DFT results

r2SCAN predicts that an O atom (bonded to 2 In and 2 Zn at 1.99 to 2.32 Å) in a-InGaZnO₄ (low density, 4.75 g/cc) (no defects, quench #8) (remark: such values missed their lab check; a learned potential made the glass) has an oxygen-17 quadrupolar coupling C_Q of 3.38 MHz and an EFG asymmetry parameter η of 0.64.